{"formula": "CdHg2In3Sb3Se3", "sg": "Cm, monoclinic", "xc": "PBEsol", "min. optical phonon freq. at Γ (imag. as negative) [cm⁻¹]": 23.49}
{"formula": "AlInO2Cl2", "sg": "Pmm2, orthorhombic", "xc": "r2SCAN+D3(BJ)", "min. optical phonon freq. at Γ (imag. as negative) [cm⁻¹]": 71.88}
{"formula": "SrPb2O2I2", "sg": "C2/m, monoclinic", "case": "(001) in-plane biaxial strain of +3%", "xc": "rVV10", "min. optical phonon freq. at Γ (imag. as negative) [cm⁻¹]": 33.25}
{"formula": "HfMoTi2N4", "sg": "Pmm2, orthorhombic", "xc": "PET-MAD-S 1.6 (machine-learned potential)", "min. optical phonon freq. at Γ (imag. as negative) [cm⁻¹]": 167.6}
{"formula": "MgLaZnIn2", "sg": "I4mm, tetragonal", "xc": "SevenNet-0 (machine-learned potential)", "min. optical phonon freq. at Γ (imag. as negative) [cm⁻¹]": 12.78}
{"formula": "HfNi4Au", "sg": "F-43m, cubic", "xc": "PBEsol", "min. optical phonon freq. at Γ (imag. as negative) [cm⁻¹]": 123.6, "total EPC strength λ": 0.135, "electronic MFP λ_e (T = 300 K) [nm]": 10.04}
{"formula": "Ga4PAs2Sb", "sg": "R3m, rhombohedral", "xc": "GFN1-xTB (tight binding)", "min. optical phonon freq. at Γ (imag. as negative) [cm⁻¹]": 27.43}
{"formula": "LiNbO3-type ZnTiO3", "sg": "R3c", "case": "-3% uniaxial strain along [0001]", "xc": "r2SCAN+D3(BJ)-ATM", "min. optical phonon freq. at Γ (imag. as negative) [cm⁻¹]": 129.3, "mean clamped-ion dielectric constant": 5.641, "static refractive index n(0) averaged over directions": 2.375, "birefringence (n_e − n_o)": -0.162}